First-principles data

Compound; System; Method; Remark; Mean length of the Ca atom's bonds to the host (in the top atomic layer) [Å]
clean GaN(11-20); neutral Ca atom on Ga's site, 1.14 nm² cell; r²SCAN+rVV10; includes a rearrangement of the surface; 2.44